{"formula": "reaction Mo(CH2CHCH2)Cp(CO)2* → MoCp(CO)2* + CH2CHCH2* on Mo(111)", "xc": "rev-vdW-DF2", "Mo-C distance in the transition state (breaking bond) [Å]": 2.65, "magnitude of the transition state's imaginary frequency (rigid slab) [cm-1]": 78, "net Bader charge on the adsorbate in the transition state [e]": -2.31, "zero-point correction to the forward barrier [eV]": -0.03}